GGA-PBE predicts that CsYV2O6 [P4/mmm] has an average DOS within approximately ±0.2 eV of the Fermi level of 0.410 states/eV per atom, a spin polarisation of the electronic states near the Fermi level of 85.91 % and a largest atomic spin magnetic moment of 0.987 μB.